When BiHfGe2O8 [I-4m2] is calculated with r2SCAN, the electrons per atom (filled shells, Ge 4s) is 0.5, the band centre from the Fermi level (filled shells, Ge 4s) is -7.96 eV, the electrons per atom (filled shells, Ge 4p) is 0.9, the band centre from the Fermi level (filled shells, Ge 4p) is -5.02 eV, the electrons per atom (filled shells, O 2p) is 5.0 and the band centre from the Fermi level (filled shells, O 2p) is -3.49 eV. When Ni6Pt12Cu [R-3] is calculated with r2SCAN, the states at Fermi level with spin-orbit coupling is 1.11 per eV per atom and the cohesive energy with spin-orbit coupling is 4.98 eV/atom. We ran r2SCAN on BaMg9Zn3 [C2/m] and found that its electrons per atom (filled shells, Ba 5p) is 6.0, its band centre from the Fermi level (filled shells, Ba 5p) is -13.61 eV, its electrons per atom (filled shells, Zn 3d) is 10 and its band centre from the Fermi level (filled shells, Zn 3d) is -7.41 eV. When TiRh5P [P4/mmm] is calculated with r2SCAN, the energy of formation is -0.72 eV/atom. We ran r2SCAN+rVV10 on C12H20O5 [C2] and found that its distance to the next valence band is 0.20 eV. When AgPd2F6 [C2/m] is calculated with r2SCAN, the shear modulus is 9.7 GPa, the Young's modulus is 24.4 GPa, the Poisson ratio is 0.25, the density is 4.77 g/cm³, the hydrostatic bulk modulus is 15.5 GPa and the universal anisotropy index is 5.7. We ran r2SCAN on ordered Cs1.5K0.5TeO4 [P-3m1] and found that its bulk over shear modulus is 1.87, its longitudinal sound speed is 3.01 km/s, its transverse sound speed is 1.68 km/s, its mean sound speed is 1.87 km/s, its Debye temperature is 198 K and its minimum lattice thermal conductivity is 0.45 W/(m K). We ran r2SCAN shifted to the HSE06 gap on Mg2Se3O8 [C2/c] and found that its refractive index at long wavelengths is 1.81, its electronic permittivity is 3.26, its refractive index at 589 nm is 1.84, its birefringence at long wavelengths is 0.180, its birefringence at 589 nm is 0.203 and its Abbe number is 34. When Y2ZrRu [Imm2] is calculated with r2SCAN, the reflectance (450 nm) is 50 %, the reflectance (550 nm) is 51 %, the reflectance (633 nm) is 52 % and the reflectance (650 nm) is 53 %. When FrCm(SeO4)2 [P-3] is calculated with r2SCAN, the energy of formation is -1.61 eV/atom. We ran r2SCAN on Ni2Pt [Immm] and found that its elastic constant (C11) is 369 GPa, its elastic constant (C12) is 177 GPa, its elastic constant (C13) is 147 GPa, its elastic constant (C22) is 278 GPa, its elastic constant (C23) is 198 GPa and its elastic constant (C33) is 371 GPa. We ran r2SCAN shifted to the HSE06 gap on Pb2B2S5 [P4_12_12] and found that its refractive index at long wavelengths is 2.77, its electronic permittivity is 7.68, its refractive index at 589 nm is 3.03, its birefringence at long wavelengths is 0.071, its birefringence at 589 nm is 0.099 and its onset of direct absorption at 1 per μm is 2.64 eV.